Calculated properties

formula; symmetry; case; method; remark; surface energy γ [J/m²]
tetragonal CaIrSn3(100); I4mm; 4.7 Å thick layer; DFT (LDA); doubtful: it includes the strain energy of another functional's geometry; 0.9